Calculated properties

When the reaction BuPO3H2 → O2P(OH)Bu* + H* (by O-H scission, opening one of the surface's Si-O bonds; BuPO3H2 = butylphosphonic acid) on methylated amorphous SiO2 (a model of SiOCH), with 2.8 Si-CH3 and 1.4 OH per nm² (1.45 nm² cell, gas at 10 Pa) is calculated with transition-state theory on optB88-vdW//r2SCAN+rVV10 (remark: r2SCAN+rVV10 missed its lab check on sticking probabilities; a lower path may exist; one patch of a glass that a learned potential made; the product can fall back, so it assumes a further step that takes 1 s; the slab may have a lower form; with estimated vibrations), the log10 of the net rate per site in s⁻¹, ignoring competing reactions (150 °C) is -8.9, the log10 of the net rate per site in s⁻¹, ignoring competing reactions (250 °C) is -9.7, the log10 of the net rate per site in s⁻¹, ignoring competing reactions (350 °C) is -10.8 and the log10 of the net rate per site in s⁻¹, ignoring competing reactions (450 °C) is -11.6.